Computed values

formula  space group  system  functional  calculated electronic band gap [eV]
tetragonal bismuth vanadium tetraoxide  P4/nbm, tetragonal  (100) surface plane, 11.2 Å film  HSE06+D3(BJ)  2.80